First-principles data

Cs3CdH5 (I4/mcm) was studied in r2SCAN+D4 (remark: without LO-TO splitting), where its highest-frequency Γ mode without LO–TO splitting equals 1406 1/cm.
Sr2Ca2Bi2S (I4/mmm) was studied in PBEsol (remark: without LO-TO splitting), where its highest-frequency Γ mode without LO–TO splitting equals 395 1/cm.
Within PBEsol, Cd3SnS3Se (R3m) (in the Pb3SnS3Se lattice) (remark: doubtful: a control may not isolate what it is meant to, or may not be quite as described; without LO-TO splitting) is found to have a highest-frequency Γ mode without LO–TO splitting of 216 1/cm.
Within PBEsol, MgS2 (Pnnm) (remark: without LO-TO splitting) is found to have a highest-frequency Γ mode without LO–TO splitting of 496 1/cm.
Within r²SCAN, Y6AlGaSe4 (C2/m) (+1.5% biaxial strain in the (001) plane) (remark: without LO-TO splitting) is found to have a highest-frequency Γ mode without LO–TO splitting of 302 1/cm.
In2Ga2AsP2Sb (P2) (at 1.5 GPa) was studied in PBEsol (remark: without LO-TO splitting), where its highest-frequency Γ mode without LO–TO splitting equals 322 1/cm.
ordered Hg0.25Cd0.75Te (Amm2) (in the HgZn3Te4 lattice) was studied in PBEsol (remark: without LO-TO splitting), where its highest-frequency Γ mode without LO–TO splitting equals 202 1/cm.
Within r²SCAN, LaRu2SiAs (I4mm) (remark: without LO-TO splitting) is found to have a highest-frequency Γ mode without LO–TO splitting of 373 1/cm.